## Y4As2S3 [P-6m2]
PBEsol results
K0: 70 GPa

## Sn2PbBaO6 [P4/mmm]
MACE-MPA-0 (machine-learned potential) results
K0: 137 GPa

## Li2KPS4 [I-42m]
MACE-MPA-0 (machine-learned potential) results
K0: 29 GPa

## GaSc3N4 [Cmmm]
PET-OMAD-S (machine-learned potential) results
K0: 201 GPa

## Cu5Ag2Co [P3m1]
PET-OMat-S (machine-learned potential) results
K0: 127 GPa

## MgO [F-43m]
PBEsol results
K0: 122 GPa
experiment: MgO (Fm-3m): bulk modulus 160.3 GPa (ground-state structure, not zinc-blende)

## HfFe2 [Fd-3m]
PBEsol results
remark: doubtful
K0: 184 GPa

## ordered GaSe0.5S0.5 [P-3m1]
PBE+D3(BJ) results
K0: 33 GPa